Calculated properties

[a photodiode's simulation (drift-diffusion, with HSE06's gap and AMSET on r²SCAN's bands)] Hg₂TeO₅ [Pna2₁, no. 33]: QE at 248 nm = 100 %